First-principles data

crystal  system  theory  remark  quadrupole coupling C_Q of ¹⁷O [MHz]
InGaZnO4 (amorphous)  O atom (bonded to 1 Ga and 2 Zn; 3.64 Å from the defect) at interstitial H (charge +1; as a hydroxyl; nearest metals In at 2.5 Å, Ga at 2.5 Å, Zn at 2.5 Å, In at 2.5 Å and In at 3.0 Å)  HSE06 on r²SCAN geometries  such values missed their lab check; a learned potential made the glass; the sign means little, as η is near 1  3.01